formula, symmetry, case, theory, remark, base-10 logarithm of the number of vacancies per host atom needed to bind half of the phosphorus atoms at 100 °C, base-10 logarithm of the number of vacancies per host atom needed to bind half of the phosphorus atoms at 400 °C, base-10 logarithm of the number of vacancies per host atom needed to bind half of the phosphorus atoms at 800 °C
TaN, P-6m2, P trapped at a vacancy of N, RPBE on rescaled r2SCAN geometries, "not checked against measurements; the small cell strains the interstitial, raising its energy", -111.6, -61.6, -38.5
molybdenum disilicide, "I4/mmm, No. 139", P bound to the Mo vacancy, r2SCAN, not checked against measurements, -52.8, -29.6, -18.9